Calculations on Ca on Ga's site in zinc-blende GaAs (F-43m) (in the growth that favours it most, with chemical potentials relative to the elements of -2.51 eV for Ca and -0.85 eV for Ga) with r2SCAN with HSE06 band edges (remark: not checked against measurements) yield a defect formation energy of the +1 charge state for E_F at the valence band edge of 2.43 eV.
Calculations on the reaction Ge2H6(g) + H* → GeH3* + GeH4(g) (exchange with a surface group; the two bonds swap partners) at a surface Si atom on H-covered Si(001)-2×1, with one P atom just under the site (2.36 nm² cell) with transition-state theory on r2SCAN+rVV10 (remark: not checked against measurements; a lower path may exist; its electronic state is in doubt) yield a log10 of the rate in s⁻¹ per unoccupied site for gas-phase reactant at 1 Torr crossing the barrier at 400 °C of -9.6, a log10 of the rate in s⁻¹ per unoccupied site for gas-phase reactant at 1 Torr crossing the barrier at 600 °C of -6.6, a log10 of the rate in s⁻¹ per unoccupied site for gas-phase reactant at 1 Torr crossing the barrier at 800 °C of -4.7, a log10 of the rate in s⁻¹ per unoccupied site for gas-phase reactant at 1 Torr crossing the barrier at 1000 °C of -3.3, a log10 of the rate constant in s⁻¹ from the adsorbed state at 400 °C of -0.8 and a log10 of the rate constant in s⁻¹ from the adsorbed state at 600 °C of 2.6.
With harmonic transition-state theory on r2SCAN+rVV10//rev-vdW-DF2, we obtain for IrO(CH2CHCH2)(ads) → Ir(CH2CHCH2)(ads) + O(ads) on the Ir(211) surface (remark: the same calculation in rev-vdW-DF2 missed its lab check on barriers; the barrier may be too low, as DFT didn't follow the whole path) a log₁₀ of the forward rate constant k_f (s⁻¹) at 200 °C of 7.7, a log₁₀ of the forward rate constant k_f (s⁻¹) at 300 °C of 8.7, a log₁₀ of the forward rate constant k_f (s⁻¹) at 400 °C of 9.4 and a log10 of the backward rate constant in site⁻¹ s⁻¹ at 300 °C and unit coverages of 2.2.
With r2SCAN+rVV10, we obtain for AlMe2Cl on F-terminated Si(100)-(2×1) with one F per dimer atom (molecular adsorption, coverage 0.85 nm⁻²) (remark: at best metastable, as a reacted form is lower in r2SCAN+rVV10) a distortion energy of the surface on adsorption of 0.22 eV, an E_def(adsorbate) of 0.18 eV, an interaction energy of the deformed adsorbate and surface of -1.32 eV and a nonlocal dispersion component of E_ads of -0.38 eV.
Calculations on the reaction Hf-O + HF → Hf-F + H-O of one molecule with one Hf-O bond in amorphous phase of HfO2 (single typical site: bond length 2.01 Å, Hf under attack with 5 O neighbors, departing O with 3 Hf neighbors and angles to the bond of 104° and 137°) with PBE0-D3(BJ) on r2SCAN+rVV10 geometries (remark: the same calculation in r2SCAN+rVV10 missed its lab check on reaction energies; a learned potential made the glass; other bonds change too; the search is unsure in glasses with a metal; the molecule splits at another bond first; the attacked bond doesn't fully break) yield a product-state energy with the free molecule plus empty glass as the zero of energy (negative = more stable) of -0.08 eV.
With LDA on r2SCAN+rVV10 geometries, we obtain for an isolated slab with 6 metal-atom layers built from bulk ferroelectric Pca21 ZrO2 in the (001) orientation (c-axis polarization, per 27 Å² cell: 1 extra F⁻ on the positive side, 1 extra H⁺ on the negative side) (remark: not checked against measurements; sensitive to the arrangement of H) a vacuum-level shift on going from the negatively to the positively polarised face of -0.17 eV.
With transition-state theory on r2SCAN+rVV10, we obtain for the reaction O-H* + Mo(NtBu)2(NMe2)2 → O-Mo(NtBu)2(NMe2)* + HNMe2 (Mo(NtBu)2(NMe2)2 = bis(tert-butylimido)bis(dimethylamido)molybdenum) at a full inhibitor layer of (dimethylamino)trimethylsilane (bound by SiMe3(NMe2) + H* → SiC3H9* + C2H7N; 2.7 per nm²), less one molecule per cell, on amorphous Al2O3 surface bearing 7.2 OH groups per nm² (supercell area 1.11 nm², p_gas = 10 Pa) (remark: not checked against measurements; from a constrained structure, not a true saddle; one patch of a glass that a learned potential made; the slab has a lower form; the true top may be higher; with estimated vibrations) a log10 of the reactive sticking coefficient at 250 °C of -7.0.
Calculations on interstitial O next to interstitial O in beta-Si3N4 (P63/m) (charge -1, C1 symmetry) with PBEsol at r2SCAN's lattice yield a shortest O–Si bond length at the defect of 1.605 Å, an average distance to 2 neighbouring Si atoms from the defect O whose closest Si is further away of 1.681 Å and a nitrogen–nitrogen bond distance in the defect centre of 1.361 Å.
With ωB97X-D3(BJ), we obtain for gaseous Rh(C5Me5)(CO)⁻ (doublet, anion of: carbonyl(pentamethylcyclopentadienyl)rhodium) a Hirshfeld charge of the rhodium atom of 0.05 e, a Hirshfeld charge on the pentamethylcyclopentadienyl ligand of -0.63 e, a Hirshfeld fragment charge of CO of -0.42 e, a spin population (Hirshfeld) of the rhodium atom of 0.72, a Hirshfeld spin population on the pentamethylcyclopentadienyl ligand of 0.16 and a Hirshfeld spin population on the carbonyl ligand of 0.12.
With LDA, we obtain for rock salt AlN with In on 16.7% of the cation sites (stress-free, one quasi-random Al40In8N48 cell) (remark: the same calculation in r2SCAN+rVV10 missed its lab check) an energy referenced to the wurtzite polymorph of 401.5 meV per formula unit.
With HSE06 band edges on the r2SCAN+rVV10 line-up, we obtain for a wurtzite-phase Al0.67Sc0.33N(0001) layer between two platinum (111) contacts held at the same potential (16 cation layers thick, ordered alloy with minority cations in zigzag chains, fcc Pt strained to match the film, abrupt interfaces, single domain) (remark: this method missed its lab check) a conduction-band offset from the electrode Fermi level (P away from the interface) of 2.20 eV, an electron Schottky barrier height with polarization pointing toward the interface of 2.53 eV, a hole injection barrier at the electrode from which the polarization points away of 2.02 eV and a hole barrier height for polarization directed toward the interface of 1.70 eV.
With LAK on r2SCAN geometries, we obtain for an O atom (bonded to 3 In and 1 Zn; 3.67 Å from the defect) at interstitial H (charge +1; as a hydroxyl; nearest metals In at 2.7 Å, In at 2.8 Å, In at 2.9 Å, In at 3.0 Å and In at 3.1 Å) in non-crystalline In–Ga–Zn oxide with [In]:[Ga]:[Zn] = 4:1:1 (remark: such values missed their lab check; a learned potential made the glass; includes a lasting rearrangement of the glass) a ¹⁷O C_Q of -1.81 MHz.